gas-phase formation of W(PH$_{2}$)Cl$_{5}$ and HCl from WCl$_{6}$ and PH$_{3}$ by protonolysis
functional: r2SCAN-D4//ωB97X-D3(BJ)
remark: the same calculation in ωB97M-V missed its lab check on activation energies
ΔH‡ (298 K, singlet path, vs. separated reactants): 131.1 kJ mol⁻¹

HfZrO$_{4}$ [Pc, #7], complex of Hf-site Mg and an interstitial H atom, total magnetization (μB): 1 for q = +2, 0 for q = +1, metastable minimum for q = +1
functional: HISS
remark: the host also self-traps holes; such values missed their lab check
Franck-Condon photoionization energy for hole release from charge +2: 2.61 eV

Cu [Fm$\bar{3}$m, #225], Zn-Cl complex formed by replacing two Cu atoms with one Zn and one Cl, 108-site supercell, pair separation 3.60 Å, lattice-site separation 3.57 Å, 4 common host neighbors
functional: PBEsol on rescaled r2SCAN geometries
remark: the same calculation in r2SCAN missed its lab check on indium's pairs in Cu and Ag
pair binding energy (positive when binding is favorable): 0.002 eV

hydroxylated monoclinic HfO2(-111), with 2.3 terminal OH and 2.3 bridging OH per nm², surface Hf atom (bonded to 6 O, and to N of the adsorbate; 1.8 Å below the adsorbate-free surface's top heavy atom) beside intact adsorbed HNEtMe, coverage 0.76 per nm²
functional: PBEsol ΔSCF on r2SCAN+rVV10 geometries
remark: its lab check passed, but had no case like this; less sure for a transition metal in a compound
Hf 4f7/2 binding energy shift relative to the substrate peak: 0.13 eV

beta-Si3N4 [P63/m], C on Si's site next to a vacancy of N, on the N site with 3 Si neighbours at a mean 1.73 Å, net spin 1 μB at charge +2 and 0 μB at charge +1
functional: DFT-r2SCAN
remark: one charge is never the lowest (negative U); one charge would lose its carrier to a band; such energies were too low in their lab check
photon energy of vertical emission on electron capture at charge +2, if radiative: 3.52 eV
Franck-Condon photoionization energy for hole release from charge +2: 1.47 eV

α-cristobalite SiO$_{2}$(101) with a single-silanol density of 4.9 nm⁻², band of the bend of OH bonded to Si (mixed with the Si-O stretch of OH bonded to Si; motion of the slab's own bonds; the higher in wavenumber of 2 such; one mode per cell) at the reacting site before the step O-MoOCl3* + H2O → O-MoOCl2(OH)* + HCl (earlier: MoOCl4 binds at O-H and loses Cl as HCl), 1.6 nm² supercell
functional: DFT-PBEsol
remark: not checked against measurements; rough, from few k-points
absolute IR intensity A per cell (E ∥ surface, both directions summed): 37 km/mol

non-crystalline GeO$_{2}$, one NH3 molecule
functional: transition-state theory on r2SCAN on r2SCAN+rVV10 geometries
remark: not checked against measurements; a learned potential made the glass; may hold only below about 10^-8 Pa; uncertain by an order of magnitude or more; a real film may be far more permeable; in some cells a lower path may be missing, or one of the path's saddles is unconfirmed, so the barrier may be too low
log10 permeability in mol/(m s Pa) at 25 °C (dilute-gas limit, median of 5 cells): -23.1

cyclo[CCCHCH(O)CHCH]_ads → cyclo[CCCHCCH(O)CH]_ads + H_ads at the iridium (100) surface
functional: r2SCAN+rVV10//rev-vdW-DF2
remark: not checked against measurements
energy of reaction with all species adsorbed separately: 0.93 eV

single-atom F adsorbate on the mixed Hf+N termination of HfN(100)
functional: r2SCAN+rVV10//rev-vdW-DF2
remark: the same calculation in rev-vdW-DF2 missed its lab check on binding energies
Gibbs adsorption energy within the harmonic approximation at 200 °C and 10 Pa: -5.39 eV
Gibbs adsorption energy within the harmonic approximation at 300 °C and 10 Pa: -5.18 eV
Gibbs adsorption energy within the harmonic approximation at 400 °C and 10 Pa: -4.98 eV

amorphous In-Ga oxide (In:Ga = 1:5), O atom (bonded to 1 In and 2 Ga; 3.60 Å from the defect) at interstitial H (charge -1; as a hydroxyl; nearest metals Ga at 2.6 Å, In at 2.7 Å, Ga at 2.8 Å, Ga at 3.1 Å and Ga at 3.2 Å)
functional: HSE06 on r2SCAN geometries
remark: such values missed their lab check; a learned potential made the glass; metals trap two of the electrons, and in HSE06 such forms are almost never as stable as charge +1; includes a lasting rearrangement of the glass
¹⁷O C_Q: 4.79 MHz

A-type La$_{2}$O$_{3}$, complex of La-site Al and an O-site vacancy, charge +1, spin 1/2, on the O site with 6 La at a mean 2.73 Å, about Cs symmetry, nucleus: La with 7 O at 2.38 to 2.70 Å, 6.15 Å from the atom with the most spin
functional: DFT-HSE06
remark: the isotropic part lacks core polarization
smallest-magnitude principal value of the ¹³⁹La hyperfine tensor: 14.3 MHz
intermediate-magnitude principal value of the ¹³⁹La hyperfine tensor: 14.4 MHz
largest-magnitude principal value of the ¹³⁹La hyperfine tensor: 15.1 MHz

bixbyite In2O3 [Ia-3], Ga on In's site next to a vacancy of In, on the In site with 6 O neighbours at a mean 2.19 Å and the In site with 6 O neighbours at a mean 2.19 Å, net spin 1 μB at charge 0 and 0 μB at charge -1
functional: DFT-r2SCAN
remark: a lower electronic state was found; the host also self-traps holes; such barriers missed their lab check, and real ones can be far lower
Marcus barrier for valence-band hole capture by the -1 charge state: 0.03 eV